Simulation summary

As2In4NP in P-4m2, #115 / PET-MAD-S 1.6 (machine-learned potential) / bulk modulus 72 GPa
C3GeSi8 in P3m1, #156 / PET-OMAD-S (machine-learned potential) / bulk modulus 113 GPa
ClF3H2Li6 in Cm, #8 / HSE06 / bulk modulus 31 GPa
As4In5N in I4/mmm, #139 / PET-OMat-S (machine-learned potential) / bulk modulus 55 GPa
CoGe2Ta in P4/nmm, #129, fixed HfCoGe2 cell / r²SCAN / bulk modulus 129 GPa
Ag6Co in R-3, #148 / r²SCAN / bulk modulus 108 GPa
GeO4Sn in I-4, #82 / HSE06 / bulk modulus 21 GPa
Mn4Pt3 in R3, #146 / PBEsol (remark: not the ground state) / bulk modulus 149 GPa
Cs3H2F in I4/mmm / PET-MAD-S 1.6 (machine-learned potential) / bulk modulus 12 GPa
CaSnAs2O8 in C2/m / PBEsol / bulk modulus 59 GPa
Zr3S in P6322 / r²SCAN / bulk modulus 116 GPa
NbNi5Pd3 in Imm2 / MACE-MPA-0 (machine-learned potential) / bulk modulus 191 GPa
CdLa2Mg4Pt in Amm2, #38 / HSE06 / bulk modulus 50 GPa
AlSc4N5 in I4/m / r²SCAN / bulk modulus 219 GPa
UWN4 in P4/mmm / SevenNet-l3i5 (machine-learned potential) (remark: doubtful: the cell is unstable against strain in DFT) / bulk modulus 290 GPa
LaMnSiN in P4/nmm / PBEsol / bulk modulus 150 GPa